DFT results

potassium iododichloride (P6_3/mmc) by HSE06+BSE -> binding energy E_bind of the lowest momentum-direct exciton 2.569 eV
α-quartz SiO2 (P3221) by HSE06+BSE -> binding energy E_bind of the lowest momentum-direct exciton 1.150 eV, real part of the complex refractive index at 589 nm with excitonic effects 1.603; vs measured: exciton binding energy 0.6 eV (α-quartz, single crystal, approximate, absorption edge minus first exciton peak), refractive index 1.55 (quartz, average index)
scheelite-type lutetium vanadate (I4_1/a), external pressure of 20 GPa by HSE06+BSE (remark: doubtful) -> binding energy E_bind of the lowest momentum-direct exciton 0.646 eV, real part of the complex refractive index at 589 nm with excitonic effects 2.394
AlAsO4 (F-43m) by G0W0+BSE -> binding energy E_bind of the lowest momentum-direct exciton 1.993 eV, real part of the complex refractive index at 589 nm with excitonic effects 1.442; vs measured: AlAsO4 (trigonal, P3121): refractive index 1.596 (at 589.6 nm)
MgInGaO4 (R3m), -3% biaxial strain in the (0001) plane by HSE06+BSE -> binding energy E_bind of the lowest momentum-direct exciton 0.433 eV, real part of the complex refractive index at 589 nm with excitonic effects 1.946
hexagonal H4NF, external pressure of 12 GPa by HSE06+BSE -> binding energy E_bind of the lowest momentum-direct exciton 1.429 eV, real part of the complex refractive index at 589 nm with excitonic effects 1.475; vs measured: H4NF (solid, P63mc) at ambient pressure: refractive index 1.312 (long-wavelength limit, n infinity)
lithium metaniobate (P4mm) by HSE06+BSE -> binding energy E_bind of the lowest momentum-direct exciton 0.603 eV, energy of the first bright exciton 3.575 eV, energy at which optical absorption first reaches 10 per micrometre 3.474 eV, reflectance R at λ = 589 nm 13.95 %, refractive index at 589 nm 2.192; vs measured: LiNbO3 (R3c): refractive index 2.23
magnesium metasilicate post-perovskite (Cmcm) by HSE06+BSE -> binding energy E_bind of the lowest momentum-direct exciton 0.488 eV, energy of the first bright exciton 6.531 eV, real part of the complex refractive index at 589 nm with excitonic effects 1.809; vs measured: MgSiO3 (enstatite): refractive index 1.66 (at 589 nm, single listed value)
Ba2CN2BrI (Cm) by HSE06+BSE -> binding energy E_bind of the lowest momentum-direct exciton 1.177 eV, energy of the first bright exciton 4.420 eV, real part of the complex refractive index at 589 nm with excitonic effects 2.033
BaO2 (C2/m) by HSE06+BSE -> binding energy E_bind of the lowest momentum-direct exciton 1.248 eV
AgCN (P6mm) by HSE06+BSE -> binding energy E_bind of the lowest momentum-direct exciton 0.721 eV, energy of the first bright exciton 3.453 eV, real part of the complex refractive index at 589 nm with excitonic effects 2.126; vs measured: AgCN (R3m): refractive index 1.685 (at 589 nm, in the basal plane, 298 K)
KB3S5 (P1), -1.2% uniaxial strain along [010] by G0W0+BSE -> binding energy E_bind of the lowest momentum-direct exciton 0.978 eV, energy of the first bright exciton 3.716 eV, real part of the complex refractive index at 589 nm with excitonic effects 2.106
Ba2LuAuO6 (Fm-3m) by HSE06+BSE (remark: doubtful) -> binding energy E_bind of the lowest momentum-direct exciton 0.883 eV
Sr2SiGeO6 (P2_1) by G0W0+BSE -> binding energy E_bind of the lowest momentum-direct exciton 0.828 eV, energy of the first bright exciton 6.392 eV, real part of the complex refractive index at 589 nm with excitonic effects 1.719
BaCaCO3F2 (P6_3/mmc) by HSE06+BSE -> binding energy E_bind of the lowest momentum-direct exciton 2.224 eV, real part of the complex refractive index at 589 nm with excitonic effects 1.721
geikielite (magnesium titanium trioxide) by HSE06+BSE -> binding energy E_bind of the lowest momentum-direct exciton 0.953 eV, energy of the first bright exciton 4.418 eV, real part of the complex refractive index at 589 nm with excitonic effects 2.222; vs measured: refractive index 2.19 (geikielite (hexagonal), mean index)